{"formula": "C20H14ClNO2", "sg": "P-1, triclinic", "xc": "r2SCAN+rVV10", "volume per atom [Å3/atom]": 10.1}
{"formula": "B1 Bi1 O3", "sg": "R-3c, rhombohedral", "xc": "r²SCAN", "B quadrupolar coupling magnitude [MHz]": 3.00, "frequency of the uppermost B NQR line [MHz]": 1.50, "principal component of the electric field gradient at the oxygen site [×10²¹ V/m²]": -6.85, "asymmetry parameter of the electric field gradient at O": 0.32, "O quadrupolar coupling magnitude [MHz]": 4.24, "frequency of the uppermost O NQR line [MHz]": 1.25}
{"formula": "LaPdAgAu", "sg": "R3m", "xc": "r²SCAN", "optical dielectric constant (real part, 633 nm)": -2.8, "imaginary dielectric function ε_2(633 nm)": 11}
{"formula": "La4 P1 Te3", "sg": "I4/mmm, tetragonal", "xc": "r2SCAN+rVV10", "(ρλ)_max (worst transport axis) [×10⁻¹⁶ Ω m²]": 34.3}
{"formula": "Pd1 Rh2 Zr1", "sg": "P4/mmm, tetragonal", "xc": "r²SCAN", "principal component of the electric field gradient at the palladium site [×10²¹ V/m²]": -4.70, "asymmetry parameter of the electric field gradient at Pd": 0.00, "Pd quadrupolar coupling magnitude [MHz]": 75.1, "frequency of the uppermost Pd NQR line [MHz]": 22.5}
{"formula": "HfFe4Al8", "sg": "I4/mmm", "xc": "r2SCAN with spin–orbit coupling", "spin magnetisation [T]": 0.40}
{"formula": "ordered NaBr0.25Cl0.75O3", "sg": "R3, rhombohedral", "xc": "r²SCAN", "volume per atom [Å3/atom]": 14.2}
{"formula": "Cr8 O21", "sg": "P-1, triclinic", "xc": "r2SCAN+U", "B/G": 1.74, "speed of sound (longitudinal) [km s⁻¹]": 4.12, "transverse elastic wave velocity v_t [km s⁻¹]": 2.35, "mean acoustic wave velocity [km s⁻¹]": 2.61, "Debye temperature T_D [K]": 322, "glass limit of κ_lat [W/(m·K)]": 0.84}